Calculated properties

* Cr2HgSe3S [No. 44]: r2SCAN meta-GGA cell volume per atom 21.8 Å^3/atom
* Cs4SnF6 (cesium tin fluoride) [No. 44]: r2SCAN+rVV10 total magnetic moment per atom 0.00 Bohr magnetons per atom
* Ag4BaTeSe2 [No. 63]: r2SCAN+rVV10 B_0 54 GPa
* PbOs2O6 [Amm2]: r2SCAN meta-GGA total magnetic moment per atom 0.00 Bohr magnetons per atom
* Sr2FeSnO6 (strontium iron tin oxide) [No. 87], double counting: following, kelvin: 600: PBEsol+DMFT at 600 K, paramagnetic PM-phase electronic gap within DMFT 0.5 eV, largest long-lived local moment of the paramagnet along a single axis from dynamical mean-field theory 3.9 μB, maximum instantaneous local moment along a single axis (DMFT) 3.98 μB
* AlScO3 perovskite [No. 62]: r2SCAN meta-GGA G 131.6 GPa, modulus of elasticity 331 GPa; vs experimental value: shear modulus = 140 GPa (perovskite, isotropic aggregate value)
* Na2Mg3Sn2 intermetallic [No. 72]: r2SCAN meta-GGA theoretical band-gap energy 0.07 eV
* RbMn2AsS [I4mm]: HSE06 hybrid DFT theoretical band-gap energy 1.60 eV
* NaSbSe2 [No. 14]: r2SCAN meta-GGA theoretical band-gap energy 0.79 eV; vs experimental value: NaSbSe2 (Fm-3m): band gap = 1.3 eV (298 K, approximate)
* SrCaSn [Pnma]: GLLB-SC theoretical offset of the lowest direct bandgap above the fundamental bandgap with the GLLB-SC functional 0.00 eV
* BaNi2F6 (barium nickel fluoride) [No. 225]: r2SCAN+U fit to orders, Monte Carlo Néel point from a spin-model fit to magnetic orders 199 K
* TlHgF3 (thallium mercury fluoride) [No. 63], non-spin-polarized: r2SCAN+rVV10 cell volume per atom 17.1 Å^3/atom
* RbPbBr3 (rubidium lead bromide) [No. 62]: r2SCAN+rVV10 density 4.82 g/cm3, energy above the convex hull of competing phases 51 meV atom⁻¹, E_coh per atom 3.08 eV per atom
* TiNi5 intermetallic [No. 191]: GGA-PBE total magnetic moment per atom 0.18 Bohr magnetons per atom
* Mn3F8 (manganese fluoride) [No. 14]: r2SCAN+U+rVV10 density 3.67 g/cm3, energy above the convex hull of competing phases 24 meV atom⁻¹
* MnRuAl intermetallic [No. 65]: r2SCAN, from the Fermi surface mean free-carrier plasma frequency ω_pl 3.18 eV